## Ga in place of Zn at the 180° domain wall on (11-20) in wurtzite ZnO, the armchair inversion boundary, charge +1, one defect per 116 Å² of wall
LDA on r2SCAN+rVV10 geometries results
remark: not checked against measurements; uncorrected for its images' field, which can attract the wall
binding energy between defect and domain wall, Eb > 0 for attraction: 0.033 eV
defect energy offset between the two domains, magnitude: 0.001 eV

## Si in place of Hf at the 180° domain wall on (110) in polar orthorhombic (Pca21) HfO2, with the tetragonal pattern reversed and the polar layers in register, charge 0, defect at (0, 0, 0) of the non-polar parent's cell, one defect per 73 Å² of wall
HSE06 on r2SCAN+rVV10 geometries results
remark: not checked against measurements; the wall is held partway through a step, so it depends on the defects' spacing
binding energy between defect and domain wall, Eb > 0 for attraction: 0.467 eV

## paired Sc_Al substituents at the 180° DW on (11-20) in wz-AlN, the armchair inversion boundary, charge 0, defect at (0.333, 0.667, 0) and (-0.667, -0.333, 0) of the non-polar parent's cell, one defect per 107 Å² of wall
PBEsol on r2SCAN+rVV10 geometries results
remark: not checked against measurements
binding energy between defect and domain wall, Eb > 0 for attraction: 0.052 eV
defect energy offset between the two domains, magnitude: 0.000 eV

## Al_Hf + V_O complex at the (100)-plane 180° domain wall in Pca2₁ orthorhombic HfO2, with the tetragonal pattern kept and the polar layers in register, charge +1, defect at (0, 0, 0) and (0.25, -0.25, -0.25) of the non-polar parent's cell, 3-fold O site, one defect per 51 Å² of wall
r2SCAN on r2SCAN+rVV10 geometries results
remark: not checked against measurements; the wall slides freely from some places; the fixed cell favours places midway through a step; the wall is held partway through a step, so it depends on the defects' spacing; uncorrected for its images' field, which can attract the wall
binding energy between defect and domain wall, Eb > 0 for attraction: 0.273 eV

## a vacancy of N at the 180° domain wall on (10-10) in wurtzite AlN, the zigzag inversion boundary IDB*, at -2% biaxial strain across the polar axis, charge +1, one defect per 92 Å² of wall
r2SCAN+rVV10 results
remark: not checked against measurements; uncorrected for its images' field, which can attract the wall
binding energy between defect and domain wall, Eb > 0 for attraction: 0.274 eV
defect energy offset between the two domains, magnitude: 0.000 eV

## Sc in place of Ti at the head-to-tail 90° domain wall on (101) in tetragonal PbTiO3, charge -1, defect at (0.5, 0.5, 0.5) of the non-polar parent's cell, one defect per 89 Å² of wall
HSE06 on r2SCAN+rVV10 geometries results
remark: not checked against measurements; the periodic cell distorts the wall's potential step; uncorrected for its images' field, which can attract the wall
binding energy between defect and domain wall, Eb > 0 for attraction: 0.147 eV
defect energy offset between the two domains, magnitude: 0.000 eV

## a vacancy of O at the 180° domain wall on (010) in polar orthorhombic (Pca21) HfO2, with the tetragonal pattern reversed and the polar layers in register, which is locally Pbca, charge 0, defect at (0.25, 0.25, 0.25) of the non-polar parent's cell, 4-fold O site, one defect per 53 Å² of wall
HSE06 on r2SCAN+rVV10 geometries results
remark: not checked against measurements
binding energy between defect and domain wall, Eb > 0 for attraction: 0.007 eV
defect energy offset between the two domains, magnitude: 0.001 eV

## N in place of O at the 180° domain wall on (010) in polar orthorhombic (Pca21) HfO2, with the tetragonal pattern kept and the polar layers in register, at -1% biaxial strain across the polar axis, charge -1, defect at (0.25, 0.75, 0.25) of the non-polar parent's cell, 3-fold O site, one defect per 53 Å² of wall
r2SCAN on r2SCAN+rVV10 geometries results
remark: not checked against measurements; the wall slides freely from some places; the wall is held partway through a step, so it depends on the defects' spacing; uncorrected for its images' field, which can attract the wall
binding energy between defect and domain wall, Eb > 0 for attraction: 0.209 eV

## Si in place of Hf at the head-to-tail 90° domain wall on (011) in polar orthorhombic (Pca21) Hf0.5Zr0.5O2, a twin that exchanges b and c, by the operation (a,c,b), cations ordered in planes that alternate along a, charge 0, defect at (0, 0, 0) of the non-polar parent's cell, one defect per 75 Å² of wall
HSE06 on r2SCAN+rVV10 geometries results
remark: not checked against measurements; the wall slides freely from some places; the wall is held partway through a step, so it depends on the defects' spacing
binding energy between defect and domain wall, Eb > 0 for attraction: 0.647 eV

## N_O at the 180° domain wall on (010) in polar orthorhombic Hf0.5Zr0.5O2 (space group Pca2_1), with the tetragonal pattern reversed and the polar layers in register, which is locally Pbca, cations ordered in planes that alternate along c, at +1% biaxial strain across the polar axis, charge -1, defect at (0.25, 0.75, 0.25) of the non-polar parent's cell, 3-fold O site, one defect per 53 Å² of wall
HSE06 on r2SCAN+rVV10 geometries results
remark: not checked against measurements; uncorrected for its images' field, which can attract the wall
binding energy between defect and domain wall, Eb > 0 for attraction: 0.066 eV
defect energy offset between the two domains, magnitude: 0.000 eV

## Hf_Zr at the head-to-tail 90° (011) DW in o-Hf0.5Zr0.5O2 (Pca21), a twin that exchanges b and c, by the operation (a,c,b), cations ordered in planes that alternate along a, charge 0, defect at (0.5, 0.5, 0) of the non-polar parent's cell, one defect per 75 Å² of wall
r2SCAN on r2SCAN+rVV10 geometries results
remark: not checked against measurements
binding energy between defect and domain wall, Eb > 0 for attraction: -0.003 eV
defect energy offset between the two domains, magnitude: 0.000 eV

## Gd_Hf at the 180° domain wall on (010) in polar orthorhombic HfO2 (space group Pca2_1), with the tetragonal pattern reversed and the polar layers in register, which is locally Pbca, charge -1, defect at (0, 0, 0) of the non-polar parent's cell, one defect per 53 Å² of wall
PBEsol on r2SCAN+rVV10 geometries results
remark: not checked against measurements; uncorrected for its images' field, which can attract the wall
binding energy between defect and domain wall, Eb > 0 for attraction: 0.048 eV
defect energy offset between the two domains, magnitude: 0.001 eV